r2SCAN predicts that FeMn3 (space group No. 63) has a lowest volume plasmon energy E_p of 8.27 eV and a hyperbolic window width of 0.00 eV.
r2SCAN gives Mg4P6N12S (space group No. 217) (at T = 300 K) an ω at 50% κ_ph accumulation (100 nm grains) of 127 cm^-1 and an ω at 90% κ_ph accumulation (100 nm grains) of 314 cm^-1.
r2SCAN gives 197Au Mössbauer spectroscopy of Sn4Au2Pd (space group No. 166) a Mössbauer quadrupole splitting of gold of -0.82 mm/s, an electric field gradient V_zz at Au of -7.73 ×10²¹ V/m² and an EFG asymmetry parameter η at the Au site of 0.02.
HSE06 + SOC gives Ag4CdGe2S7 (space group Cc) a thermopower S (undoped, T = 900 K) of -925 μV K⁻¹.